HSE06 gives the P self-interstitial (Pᵢ) in zinc-blende indium phosphide (space group F-43m, no. 216) a (−1/0) CTL above the VBM of 1.34 eV and a (−1/0) CTL below the CBM of 0.07 eV.

HSE06 with spin–orbit coupling predicts that the interface of GaSb with InAsSb (50% Sb), pseudomorphic on InAs₀.₅Sb₀.₅(001) (remark: a layer has next to no gap) has an electron barrier from GaSb into InAs₀.₅Sb₀.₅ of -0.430 eV and a computed band gap of InAs₀.₅Sb₀.₅ of 0.017 eV.

r2SCAN with spin–orbit coupling gives tetragonal CoRh₅ (space group P4/mmm, no. 123) an anisotropy energy E_ani of 0.36 meV per magnetic atom.

r2SCAN with spin–orbit coupling gives hole-type charge carriers in trigonal GST-147 (remark: The undoped crystal's own electrons and holes change the coefficient by 10 μV/K or more up to 10¹⁸ per cm³ at 300 K, up to 10¹⁹ at 600 K and up to 10²⁰ at 900 K, and the second set's often at heavier doping and lower temperature too. Those values hang on the gap, and on giving electrons and holes the same relaxation time. r2SCAN usually makes a gap too narrow. HSE06 gives these bands a gap of 0.10 eV) a S (600 K, doping 1e+18 cm⁻³) of 80 μV/K and a S (600 K, doping 1e+21 cm⁻³) of 38 μV/K.

r2SCAN gives the 197Au Mössbauer spectrum of Au4Zn3Ga (space group I4/mmm) an Au quadrupole splitting of 0.32 mm/s, a Vzz(Au) of 2.84 ×10²¹ V/m² and an Au-site field-gradient asymmetry parameter of 0.54.

r2SCAN+rVV10 with HSE06 band edges predicts that the MgO(100)/Bi₂Se₃O₁₀(11-1) interface (remark: this method missed its lab check) has an electron barrier from Bi₂Se₃O₁₀ into MgO of 3.31 eV.

r2SCAN gives rhombohedral CaMg₂Pd₂Ge₂ (space group R-3m, no. 166) a T_vis of a 10 nm film of 53 %.

r2SCAN+rVV10 predicts that triclinic VOIBr₂ (space group P-1, no. 2) has a V–O nearest-neighbor distance of 1.60 Å, a V–Br nearest-neighbor distance of 2.33 Å and a V–I nearest-neighbor distance of 2.79 Å.

r2SCAN with spin–orbit coupling predicts that monoclinic FeNi₂ (space group C2/m, no. 12) has an orbital moment of Fe with magnetisation in the [−0.10 0 1] direction of 0.056 μB and an orbital magnetic moment of iron with spins along the b axis of 0.049 μB.

r2SCAN with HSE06 band edges gives W incorporated on the Nb sublattice (W_Nb) in orthorhombic Ba₂Nb₂O₇ (space group Cmc2₁, no. 36) (site 4a at 0 0.34 0.45, in the growth that favours it most) (remark: further charges may be stable) an E_form at the VBM (q = +1) of -3.09 eV.

r2SCAN+rVV10 predicts that TlOsHCl6 (space group Cm) has a Tl-site field-gradient asymmetry parameter of 0.40, a Vzz(Os) of 29.0 ×10²¹ V/m², an Os-site field-gradient asymmetry parameter of 0.75, an Os quadrupolar coupling magnitude of 602 MHz and a highest Os NQR frequency of 328 MHz.

r2SCAN predicts that orthorhombic IrPd₂Zn₈ (space group Immm, no. 71) has a Vzz(Ir) of -10.7 ×10²¹ V/m², an Ir-site field-gradient asymmetry parameter of 0.77, an Ir quadrupolar coupling magnitude of 211 MHz and a highest Ir NQR frequency of 115 MHz.